DFT results

When Sc11Os4 (space group Fm-3m) is calculated with r2SCAN, the ratio of the second-greatest to the greatest of the three principal plasma energies is 1, the share of sunlight that a flat surface absorbs is 50 %, the transmittance of daylight through a film 200 nm thick is 0.00 %, the plasmonic quality −ε1/ε2 at 555 nm is 0.00, the reflectance at 555 nm is 48 % and the contrast of the reflectance between polarisations at 555 nm is 0 points. When La<sub>3</sub>Ag<sub>2</sub>Tl (space group P-3m1, No. 164) is calculated with r2SCAN, the ratio of the second-greatest to the greatest of the three principal plasma energies is 1, the share of sunlight that a flat surface absorbs is 41 %, the transmittance of daylight through a film 200 nm thick is 0.00 %, the plasmonic quality −ε1/ε2 at 555 nm is 0.29, the reflectance at 555 nm is 57 % and the contrast of the reflectance between polarisations at 555 nm is 1 points. When Nb<sub>8</sub>Fe (space group Fmmm, No. 69) is calculated with r²SCAN+rVV10, the ratio of the second-greatest to the greatest of the three principal plasma energies is 0.95, the share of sunlight that a flat surface absorbs is 29 %, the transmittance of daylight through a film 10 nm thick is 16 %, the plasmonic quality −ε1/ε2 at 633 nm is 0.41, the reflectance at 633 nm is 67 % and the contrast of the reflectance between polarisations at 633 nm is 2 points. We ran r2SCAN on FeIr<sub>5</sub> (space group Cmmm, No. 65) and found that its ratio of the second-greatest to the greatest of the three principal plasma energies is 0.90, its share of sunlight that a flat surface absorbs is 24 %, its transmittance of daylight through a film 200 nm thick is 0.00 %, its plasmonic quality −ε1/ε2 at 555 nm is 0.58, its reflectance at 555 nm is 74 % and its contrast of the reflectance between polarisations at 555 nm is 3 points. When Pr<sub>2</sub>Tb<sub>3</sub>Ga<sub>4</sub> (space group P2<sub>1</sub>/c, No. 14) is calculated with r²SCAN+rVV10, the ratio of the second-greatest to the greatest of the three principal plasma energies is 0.96, the share of sunlight that a flat surface absorbs is 46 %, the transmittance of daylight through a film 10 nm thick is 42 %, the plasmonic quality −ε1/ε2 at 633 nm is 0.42, the reflectance at 633 nm is 56 % and the contrast of the reflectance between polarisations at 633 nm is 12 points. We ran r²SCAN+rVV10 on Ca<sub>3</sub>N (space group P-3m1, No. 164) and found that its ratio of the second-greatest to the greatest of the three principal plasma energies is 1, its share of sunlight that a flat surface absorbs is 52 %, its transmittance of daylight through a film 10 nm thick is 65 %, its plasmonic quality −ε1/ε2 at 1064 nm is 0.66, its reflectance at 1064 nm is 70 % and its contrast of the reflectance between polarisations at 1064 nm is 42 points. We ran r2SCAN on ScTi<sub>2</sub>Sn (space group Cmcm, No. 63) and found that its ratio of the second-greatest to the greatest of the three principal plasma energies is 0.68, its share of sunlight that a flat surface absorbs is 44 %, its transmittance of daylight through a film 10 nm thick is 21 %, its plasmonic quality −ε1/ε2 at 633 nm is 0.00, its reflectance at 633 nm is 56 % and its contrast of the reflectance between polarisations at 633 nm is 9 points. When Ni<sub>3</sub>Pt<sub>2</sub>B<sub>2</sub> (space group C2/m, No. 12) is calculated with r2SCAN, the ratio of the second-greatest to the greatest of the three principal plasma energies is 0.86, the share of sunlight that a flat surface absorbs is 37 %, the transmittance of daylight through a film 10 nm thick is 26 %, the plasmonic quality −ε1/ε2 at 633 nm is 0.31, the reflectance at 633 nm is 61 % and the contrast of the reflectance between polarisations at 633 nm is 9 points. When Zr5BN4 (space group I4/m) is calculated with r2SCAN, the ratio of the second-greatest to the greatest of the three principal plasma energies is 0.81, the share of sunlight that a flat surface absorbs is 40 %, the transmittance of daylight through a film 10 nm thick is 57 %, the plasmonic quality −ε1/ε2 at 633 nm is 0.47, the reflectance at 633 nm is 45 % and the contrast of the reflectance between polarisations at 633 nm is 1 points. When La<sub>2</sub>NiP<sub>2</sub> (space group P6<sub>3</sub>/mmc, No. 194) is calculated with r2SCAN, the ratio of the second-greatest to the greatest of the three principal plasma energies is 1, the share of sunlight that a flat surface absorbs is 60 %, the transmittance of daylight through a film 10 nm thick is 35 %, the plasmonic quality −ε1/ε2 at 633 nm is 0.00, the reflectance at 633 nm is 46 % and the contrast of the reflectance between polarisations at 633 nm is 0 points. When Zr2TiC3 (space group P-3m1) is calculated with r2SCAN, the ratio of the second-greatest to the greatest of the three principal plasma energies is 0.96, the share of sunlight that a flat surface absorbs is 51 %, the transmittance of daylight through a film 200 nm thick is 0.00 %, the plasmonic quality −ε1/ε2 at 555 nm is 0.00, the reflectance at 555 nm is 44 % and the contrast of the reflectance between polarisations at 555 nm is 2 points. We ran r2SCAN on La3Rh7Pd2 (space group R-3m) and found that its ratio of the second-greatest to the greatest of the three principal plasma energies is 1, its share of sunlight that a flat surface absorbs is 36 %, its transmittance of daylight through a film 10 nm thick is 20 %, its plasmonic quality −ε1/ε2 at 633 nm is 0.28, its reflectance at 633 nm is 63 % and its contrast of the reflectance between polarisations at 633 nm is 9 points. When NbTeSe (space group P3m1) is calculated with r2SCAN, the ratio of the second-greatest to the greatest of the three principal plasma energies is 1, the share of sunlight that a flat surface absorbs is 63 %, the transmittance of daylight through a film 10 nm thick is 43 %, the plasmonic quality −ε1/ε2 at 633 nm is 0.00, the reflectance at 633 nm is 36 % and the contrast of the reflectance between polarisations at 633 nm is 4 points. We ran r²SCAN+rVV10 on Zr<sub>3</sub>ZnN (space group Cmcm, No. 63) and found that its ratio of the second-greatest to the greatest of the three principal plasma energies is 0.54, its share of sunlight that a flat surface absorbs is 47 %, its transmittance of daylight through a film 10 nm thick is 26 %, its plasmonic quality −ε1/ε2 at 633 nm is 0.00, its reflectance at 633 nm is 55 % and its contrast of the reflectance between polarisations at 633 nm is 3 points. When TmPtGe2 (space group Immm) is calculated with r2SCAN, the ratio of the second-greatest to the greatest of the three principal plasma energies is 0.79, the share of sunlight that a flat surface absorbs is 49 %, the transmittance of daylight through a film 10 nm thick is 24 %, the plasmonic quality −ε1/ε2 at 633 nm is 0.00, the reflectance at 633 nm is 49 % and the contrast of the reflectance between polarisations at 633 nm is 12 points. When Sc<sub>6</sub>FeAs<sub>2</sub> (space group P-62m, No. 189) is calculated with r²SCAN+rVV10, the ratio of the second-greatest to the greatest of the three principal plasma energies is 0.82, the share of sunlight that a flat surface absorbs is 51 %, the transmittance of daylight through a film 10 nm thick is 35 %, the plasmonic quality −ε1/ε2 at 633 nm is 0.00, the reflectance at 633 nm is 46 % and the contrast of the reflectance between polarisations at 633 nm is 3 points. We ran r2SCAN on Zr<sub>4</sub>Ga<sub>2</sub>S (space group C2/m, No. 12) and found that its ratio of the second-greatest to the greatest of the three principal plasma energies is 0.99, its share of sunlight that a flat surface absorbs is 47 %, its transmittance of daylight through a film 200 nm thick is 0.00 %, its plasmonic quality −ε1/ε2 at 555 nm is 0.00, its reflectance at 555 nm is 50 % and its contrast of the reflectance between polarisations at 555 nm is 7 points. We ran r2SCAN on Ba<sub>7</sub>Bi<sub>3</sub>O<sub>2</sub> (space group I4/mmm, No. 139) and found that its ratio of the second-greatest to the greatest of the three principal plasma energies is 1, its share of sunlight that a flat surface absorbs is 70 %, its transmittance of daylight through a film 10 nm thick is 47 %, its plasmonic quality −ε1/ε2 at 633 nm is 0.00, its reflectance at 633 nm is 30 % and its contrast of the reflectance between polarisations at 633 nm is 3 points. We ran r2SCAN on La<sub>4</sub>Cu<sub>3</sub>Sb<sub>8</sub> (space group I-42m, No. 121) and found that its ratio of the second-greatest to the greatest of the three principal plasma energies is 1, its share of sunlight that a flat surface absorbs is 47 %, its transmittance of daylight through a film 200 nm thick is 0.00 %, its plasmonic quality −ε1/ε2 at 555 nm is 0.00, its reflectance at 555 nm is 42 % and its contrast of the reflectance between polarisations at 555 nm is 4 points. When Sc<sub>6</sub>GeTe<sub>5</sub> (space group C2/m, No. 12) is calculated with r²SCAN+rVV10, the ratio of the second-greatest to the greatest of the three principal plasma energies is 0.93, the share of sunlight that a flat surface absorbs is 61 %, the transmittance of daylight through a film 200 nm thick is 0.00 %, the plasmonic quality −ε1/ε2 at 555 nm is 0.00, the reflectance at 555 nm is 32 % and the contrast of the reflectance between polarisations at 555 nm is 3 points. When Fe5Pt4 (space group I4/mmm) is calculated with r2SCAN, the ratio of the second-greatest to the greatest of the three principal plasma energies is 0.89, the share of sunlight that a flat surface absorbs is 35 %, the transmittance of daylight through a film 10 nm thick is 17 %, the plasmonic quality −ε1/ε2 at 633 nm is 0.11, the reflectance at 633 nm is 61 % and the contrast of the reflectance between polarisations at 633 nm is 1 points. We ran r²SCAN+rVV10 on La<sub>4</sub>Pt<sub>2</sub>Bi (space group Cmcm, No. 63) and found that its ratio of the second-greatest to the greatest of the three principal plasma energies is 0.96, its share of sunlight that a flat surface absorbs is 49 %, its transmittance of daylight through a film 200 nm thick is 0.00 %, its plasmonic quality −ε1/ε2 at 555 nm is 0.00, its reflectance at 555 nm is 39 % and its contrast of the reflectance between polarisations at 555 nm is 4 points. We ran r²SCAN+rVV10 on Y<sub>2</sub>Ni<sub>12</sub>P<sub>7</sub> (space group P-6, No. 174) and found that its ratio of the second-greatest to the greatest of the three principal plasma energies is 0.43, its share of sunlight that a flat surface absorbs is 46 %, its transmittance of daylight through a film 10 nm thick is 33 %, its plasmonic quality −ε1/ε2 at 633 nm is 0.00, its reflectance at 633 nm is 48 % and its contrast of the reflectance between polarisations at 633 nm is 10 points. When VIr<sub>5</sub> (space group Cmmm, No. 65) is calculated with r2SCAN, the ratio of the second-greatest to the greatest of the three principal plasma energies is 0.91, the share of sunlight that a flat surface absorbs is 26 %, the transmittance of daylight through a film 200 nm thick is 0.00 %, the plasmonic quality −ε1/ε2 at 555 nm is 0.33, the reflectance at 555 nm is 70 % and the contrast of the reflectance between polarisations at 555 nm is 2 points.